Computed values

reaction Ni(CH2CHCH2)(Cp)* → Ni(CH2CHCH)(Cp)* + H* on Al/Ni-terminated NiAl(110) precovered with 22.4 Ni per nm², slab area 0.94 × 10⁻¹⁴ cm² per cell by r2SCAN+rVV10//rev-vdW-DF2 (remark: the same calculation in rev-vdW-DF2 missed its lab check on clean surfaces' barriers; the surface itself rearranges; may include the slab's own magnetism; the layer rearranges into a higher form than its reference, and a lower one may exist; only an estimate, as no saddle converged) → TS energy vs. gas-phase reactant -2.88 eV
beta-gallium oxide in C2/m, (N(O) + Li(Ga)) complex, charge 0, spin 1/2, on the O site with 3 Ga at a mean 1.91 Å and the Ga site with 6 O at a mean 2.00 Å, about C1 symmetry, nucleus: O with 3 Ga at 1.83 to 1.94 Å, 2.83 Å from the atom with the most spin by HSE06 → smallest-magnitude principal value of the ¹⁷O hyperfine tensor -3.41 MHz, ¹⁷O A-tensor eigenvalue of intermediate magnitude -3.47 MHz, ¹⁷O HFC principal value A_ii (greatest in magnitude) -13.2 MHz, A_iso^core(¹⁷O) 2.35 MHz
H2 adsorbed on Ir(211) precovered with 2.2 acac per nm², 1.82 nm² cell, acac: acetylacetonate by rev-vdW-DF2 (remark: it may split as it lands) → sum of net atomic Bader charges over the adsorbate 0.00 e, ΔΦ_ads 0.02 eV, highest harmonic vibrational frequency of the adsorbate 4253 cm-1
a regular Ga-O bond near the interface of SiO2 on the polar faces of GaN, 0.0 Å into the GaN from interface 1, the Ga face, (0001), of GaN against SiO2, total charge 0, reaction: Ga-O + H2 → Ga-H + H-O by r2SCAN + transition-state theory with a kT/h prefactor (remark: one path at one site in one model; an end point may not be fully relaxed; not checked against measurements) → log10 k_r (s⁻¹, ZPE-corrected, T = 125 °C) 2.2, log10 k_r (s⁻¹, ZPE-corrected, T = 400 °C) 6.8
B at the Cu/SiO2 coincidence phase boundary, (111) plane of Cu against the O-terminated (0001) plane of α-quartz SiO2, lowest-energy site, one solute atom per 0.66 nm², 4:1 surface unit cell match, twist angle 0°, SiO2 strain 2.8% and 2.8% by r2SCAN (remark: an idealized interface, with no sites tried inside the SiO2) → minimum B-O distance from the solute 1.37 angstrom, net Bader charge of the B solute 1.60 e, Voronoi atomic volume of segregated B 9.1 Å3
O3 on GaAs(100) (2×2) with As dimers each bearing a single H, undissociated, 0.78 molecules/nm² by r2SCAN+rVV10 (remark: at best metastable, as a reacted form is lower in r2SCAN+rVV10; a bond of the surface opens) → distortion energy of the surface on adsorption 2.90 eV, molecular deformation energy on adsorption 1.35 eV, interaction energy (E_int) of the distorted fragments, adsorbate and surface -6.68 eV, dispersion component of the adsorption energy from the nonlocal correlation functional -0.15 eV, adsorption ΔZPE 0.03 eV, highest harmonic wavenumber of the adsorbate 893 cm-1
amorphous indium gallium zinc oxide with an atomic ratio of In:Ga:Zn = 2:1:3, O atom (bonded to 2 In and 2 Zn; 3.91 Å from the defect) at interstitial H (charge -1; as a hydroxyl; nearest metals Zn at 2.2 Å, In at 2.4 Å, In at 2.6 Å, Zn at 2.7 Å and Zn at 2.8 Å) by r2SCAN (remark: not checked against measurements; a learned potential made the glass; it may ionize in a larger cell; metals trap two of the electrons, and in HSE06 such forms are almost never as stable as charge +1; without the cell's charged background, about 0.2 eV higher per unit of positive charge; with the core hole its sign may differ) → initial-state ΔBE(O 1s) vs. the O mean in the defect-free film 0.03 eV, O 1s BE shift (initial state only, same atom, defective minus pristine) -0.29 eV
reaction Ni(acac)2(g) + 1/2 Si2H6(g) → NiSi(s) + 2 Hacac(g) + 1/2 H2(g), Hacac: acetylacetone (enol), acac: acetylacetonate by r2SCAN+rVV10//rev-vdW-DF2 (remark: this method missed its lab check, putting depositions too far uphill) → ΔE_rxn (electronic) -1.58 eV, Gibbs reaction energy at 200 °C, all gases at 1 bar each -2.23 eV, Gibbs reaction energy at 300 °C, all gases at 1 bar each -2.38 eV, Gibbs reaction energy at 400 °C, all gases at 1 bar each -2.52 eV
ferroelectric orthorhombic hafnium oxide, (Zr(Hf) + Y(Hf)) complex, charge +1, spin 1, about C1 symmetry, nucleus: Zr with 7 O at 2.03 to 2.26 Å, part of the defect, 4.37 Å from the atom with the most spin by DD-PBE0 on HSE06 geometries (remark: the electron may be partly the host's own; the isotropic part lacks core polarization) → ⁹¹Zr anisotropic hyperfine coupling constant b (A∥ = a + 2b) 0.07 MHz
the reaction HCOOH* → HCOO* + H* on Ru(10-15) precovered with 1.8 acac per nm², 1.69 nm² cell, acac: acetylacetonate by harmonic transition-state theory on rev-vdW-DF2 (remark: this method missed its lab check on clean surfaces' barriers; the barrier may be far too high, as the path may not begin at the reactant's lowest pose; any barrier to entering the layer is left out) → log10 of the reactive sticking probability at 300 °C, assuming no blocking by the layer 0.0
reaction AlH(Me-amd)* → Al(Me-amd)* + H* on Al/Ru-terminated RuAl(110), Me-amd: N,N'-dimethylacetamidinate by harmonic transition-state theory on RPBE//rev-vdW-DF2 → log10(k_f/s⁻¹) at 200 °C 11.7, log10(k_f/s⁻¹) at 300 °C 12.0, log10(k_f/s⁻¹) at 400 °C 12.2
bare W(110) surface, F atom (bonded to W; F-W 1.87 Å) of intact adsorbed WF6, surface coverage 0.88 nm⁻² by RPBE ΔSCF on r2SCAN+rVV10 geometries (remark: not checked against measurements; at best metastable, as a reacted form is lower; a charge-transfer final state, so the main line may lie higher) → ΔBE(F 1s) vs. F bonded to W in WF6(g) (adsorbate-free surface work function Φ added) -4.53 eV
gaseous Hf(NMe2)3(OH), name: tris(dimethylamido)(hydroxo)hafnium by binary-encounter-Bethe (BEB) theory on Hartree-Fock orbitals with an ωB97M-V threshold (remark: not checked against measurements) → electron-impact ionisation rate coefficient for Maxwellian electrons at kT = 2 eV 1.2e-15 m³/s, electron-impact ionisation rate coefficient for Maxwellian electrons at kT = 3 eV 7.6e-15 m³/s
Be-Ti co-doped wurtzite AlN with 8.33% Be and 8.33% Ti on the cation sites, zero stress, single Al40Be4Ti4N48 SQS, homogeneous polarization switching via the nonpolar h-BN-like phase by LDA (remark: the same calculation in r2SCAN+rVV10 missed its lab check; real films switch at far lower fields) → intrinsic switching field from the maximum slope of the energy path, forward 17.9 MV/cm, intrinsic switching field from the maximum slope of the energy path, backward 17.7 MV/cm
interstitial C near the interface of SiO2 on 4H-SiC(11-20), 4.6 Å into the amorphous SiO2 from interface 2, bonded to 1 O + 1 Si at charge +2, bonded to 1 O + 2 Si at charge -2 by TASK (remark: one site in one model; includes a wider rearrangement of the stack; not converged with the cell's size; the same calculation in HSE06 missed its lab check) → effective correlation energy U for defect charge q = 0 2.94 eV, effective correlation energy U for defect charge q = -1 0.20 eV
α-alumina, point defect Tc(Al), charge -1, spin 1/2, about C3 symmetry, nucleus: O with 3 Al at 1.79 to 1.92 Å and 1 Tc at 2.07 Å, 2.07 Å from the atom with the most spin, mean of 3 alike by HSE06 → ¹⁷O hyperfine coupling (A_xx + A_yy + A_zz)/3 -2.20 MHz, ¹⁷O anisotropic hfi parameter (A∥ − a)/2 -3.36 MHz, eQV_zz/h at the ¹⁷O nucleus 2.20 MHz, asymmetry parameter η 0.62, atomic spin population (Voronoi partitioning) 0.025 electrons, PAW-sphere p spin population of the atom 0.008 electrons
Mo(110) surface with θ_O = 0.5 ML in threefold hollow sites and (2×1) order, one impact of a neutral 25 eV Ar atom, incident along the normal, on a line that passes 0.97 Å from Mo 0.1 Å below the top and 1.70 Å from Mo at the top, slab at 0 K, depths below the host's highest atom, negative above it by r2SCAN molecular dynamics (remark: one trajectory, not a mean) → E_kin of the projectile at 1.2 fs 25.04 eV, E_kin of the projectile at 7.1 fs 25.00 eV, E_kin of the projectile at 13 fs 24.74 eV, E_kin of the projectile at 19 fs 23.47 eV, E_kin of the projectile at 25.4 fs 16.42 eV, E_kin of the projectile at 30.2 fs 7.10 eV
silicon, (Ga(Si) + Au(Si)) complex, M_tot = 1 μ_B at q = -1, M_tot = 0 μ_B at q = -2 by DD-r2SCAN → ΔQ (-1/-2) 2.21 amu^½ Å, maximum atomic displacement between charge states -1 and -2 0.11 angstrom
TS2 of aqueous HF/H3PO4 etching of the Si-N bond in Si(NHSiH3)(NH2)2-NHSiH3, a silicon nitride cluster, 3 further explicit waters, etchant at 1 mol/L, its parts already together, associative path; at this point: Si-O forms by B3LYP-D4/C-PCM → Si(central)–N(leaving) bond length 1.753 angstrom, magnitude of the unstable-mode frequency 72 cm-1, forming Si–O bond distance 2.564 angstrom, angle between the forming bond and the leaving-group bond 82 degrees
isolated slab with 6 metal-atom layers built from bulk ferroelectric Pca21 HfO2 in the (001) orientation, polar axis along c, 1×2 supercell (52 Å²) with 2 OH⁻ adsorbed on the positive surface and 2 H⁺ on the negative surface, 2 Sm substituting for Hf and 1 oxygen vacancy, dopants in the outermost cation layer of the negative polar surface by r2SCAN+rVV10 (remark: not checked against measurements; sensitive to the arrangement of H; the k-mesh can miss a band edge; 4f levels left out) → IP on the negative side of the polarization 6.56 eV, E_vac − E_CBM at the negative polar face 2.15 eV
V_As–2H complex near the Al2O3/cation-terminated In0.5Ga0.5As(001) interface, 2.0 Å deep in In0.5Ga0.5As, from interface 1 at its cation-terminated top (001) face bordering Al2O3 by HSE06 (remark: one site in one model; the passivant doesn't stay bonded at the defect; its depth differs with its charge; this method missed its lab check) → isotropic 115In hyperfine splitting constant of the atom bearing the most spin density, in the +2 charge state 2541.4 MHz
wurtzite AlN in P63mc, Au on Al's site, charge +1, spin 3/2, about C3v symmetry, nucleus: Au with 4 N at 2.11 to 2.12 Å, part of the defect and with the most spin by PBEsol on HSE06 geometries → atomic spin population (Voronoi partitioning) 0.798 electrons
beta-silicon nitride, (V(N) + Hf(Si)) complex, N site with Si coordination number 3 and average bond distance 1.73 Å, supercell moment 1 μB for charge +2, 0 μB for charge +1 by DD-r2SCAN (remark: one charge is never the lowest (negative U); from an extrapolated curve; such values missed their lab check) → lattice relaxation energy in charge state +2, starting from the relaxed structure of charge state +1 1.37 eV
amorphous Si2N2O with 1.7 NH2, 3.4 OH and 3.4 NH per nm², etch step (*O)Si(OH)3 + H2O(g) → *OH + Si(OH)4(g) (H2O breaking the last Si-O back bond; once the site has reacted with 2 H2O), at the Si that starts bonded to O at 1.62, O at 1.63, O at 1.63 and O at 1.68 Å, whose 1.68 Å bond breaks, 1.18 nm² cell by rev-vdW-DF2//r2SCAN+rVV10 (remark: r2SCAN+rVV10 missed its lab check on barriers; a higher saddle may lie on the way; its edge-sharing tetrahedra may be unusually reactive; one patch of a glass that a learned potential made; one site of one small amorphous model; the surface is metastable, as it has a lower form) → activation energy from the adsorbed state 1.20 eV, transition state energy E_TS referenced to the free reactants 0.59 eV